TiNi2Ir [P4/mmm] / r²SCAN / colour CIELAB (L*): 86 / colour CIELAB (a*): -1 / colour CIELAB (b*): 0.00 / colour CIELAB (C*): 1
intermetallic La3Ir2Zn9 [Immm, no. 71] / r²SCAN / colour CIELAB (L*): 79 / colour CIELAB (a*): 0.00 / colour CIELAB (b*): 3 / colour CIELAB (C*): 3
WNi2Rh [I-4m2] / r²SCAN / colour CIELAB (L*): 82 / colour CIELAB (a*): 2 / colour CIELAB (b*): -3 / colour CIELAB (C*): 3
Bi2AsP [R3m, no. 160] / r2SCAN+rVV10 / colour CIELAB (L*): 78 / colour CIELAB (a*): -3 / colour CIELAB (b*): -5 / colour CIELAB (C*): 6
intermetallic ZrPt7 [I4/mmm, no. 139] / r²SCAN / colour CIELAB (L*): 84 / colour CIELAB (a*): 1 / colour CIELAB (b*): 8 / colour CIELAB (C*): 8
barium silver germanide (Ba2Ag5Ge3) [P-4m2, no. 115] / r²SCAN / colour CIELAB (L*): 81 / colour CIELAB (a*): -2 / colour CIELAB (b*): 4 / colour CIELAB (C*): 5
intermetallic AgZn3 [Pmmn, no. 59] / r²SCAN / colour CIELAB (L*): 84 / colour CIELAB (a*): -1 / colour CIELAB (b*): -6 / colour CIELAB (C*): 6
yttrium rhodium arsenide (Y2RhAs) [Amm2, no. 38] / r²SCAN / colour CIELAB (L*): 74 / colour CIELAB (a*): -1 / colour CIELAB (b*): -1 / colour CIELAB (C*): 1
Y3Se2S [P-3m1, no. 164] / r²SCAN / colour CIELAB (L*): 83 / colour CIELAB (a*): 1 / colour CIELAB (b*): 40 / colour CIELAB (C*): 40
barium magnesium silicide (BaMg2Si2) [P2_1/m, no. 11] / r²SCAN / colour CIELAB (L*): 74 / colour CIELAB (a*): -1 / colour CIELAB (b*): -5 / colour CIELAB (C*): 5
intermetallic ZrPt6Ga [P4/mmm, no. 123] / r²SCAN / colour CIELAB (L*): 80 / colour CIELAB (a*): 2 / colour CIELAB (b*): -3 / colour CIELAB (C*): 3
Mg4IrGa [I4/mcm] / r²SCAN / colour CIELAB (L*): 85 / colour CIELAB (a*): -3 / colour CIELAB (b*): 14 / colour CIELAB (C*): 14
intermetallic YMg2Al [P4/mmm, no. 123] / r²SCAN / colour CIELAB (L*): 79 / colour CIELAB (a*): 0.00 / colour CIELAB (b*): 0.00 / colour CIELAB (C*): 0.00
intermetallic MgZn2In [P4/mmm, no. 123] / r²SCAN / colour CIELAB (L*): 95 / colour CIELAB (a*): -1 / colour CIELAB (b*): 1 / colour CIELAB (C*): 2
calcium ruthenium iridium germanide (CaRuIrGe2) [I-4m2, no. 119] / r²SCAN / colour CIELAB (L*): 73 / colour CIELAB (a*): 3 / colour CIELAB (b*): 7 / colour CIELAB (C*): 7
CuBe [Pm-3m] / r²SCAN / colour CIELAB (L*): 98 / colour CIELAB (a*): -4 / colour CIELAB (b*): 9 / colour CIELAB (C*): 10
intermetallic WCr2 [Fd-3m, no. 227] / r²SCAN / colour CIELAB (L*): 83 / colour CIELAB (a*): -1 / colour CIELAB (b*): 1 / colour CIELAB (C*): 2
intermetallic Ba3MgAg2 [P4/mmm, no. 123] / r²SCAN / colour CIELAB (L*): 70 / colour CIELAB (a*): -3 / colour CIELAB (b*): -14 / colour CIELAB (C*): 14
titanium gallium nitride (Ti3GaN) [Pm-3m, no. 221] / r²SCAN / colour CIELAB (L*): 78 / colour CIELAB (a*): -4 / colour CIELAB (b*): -4 / colour CIELAB (C*): 6
silver bismuth tin sulfide (AgBiSn2S4) [P2/m, no. 10] / r²SCAN / colour CIELAB (L*): 78 / colour CIELAB (a*): -2 / colour CIELAB (b*): 5 / colour CIELAB (C*): 6
intermetallic SrMg2Al [Cmcm, no. 63] / r²SCAN / colour CIELAB (L*): 87 / colour CIELAB (a*): -2 / colour CIELAB (b*): 0.00 / colour CIELAB (C*): 2
BaMg2IrIn [P4/mmm] / r²SCAN / colour CIELAB (L*): 72 / colour CIELAB (a*): -3 / colour CIELAB (b*): -5 / colour CIELAB (C*): 6
AuRhTe4 [P2/m] / r2SCAN+rVV10 / colour CIELAB (L*): 80 / colour CIELAB (a*): -2 / colour CIELAB (b*): 3 / colour CIELAB (C*): 4
Pd2Ag2Zn [I4/mmm] / r²SCAN / colour CIELAB (L*): 82 / colour CIELAB (a*): -3 / colour CIELAB (b*): 6 / colour CIELAB (C*): 6